DFT results

Within PBEsol, a (101) film of InAu2 (roughly 9 Å in thickness, outermost In sites occupied by Bi) is found to have a work function of 4.00 eV. A neutral O interstitial in Ti5V8 (space group R-3m) (52-atom cell) was studied in MS0, where its density of states within about 0.4 eV of the Fermi level equals 1.397 states/eV per atom.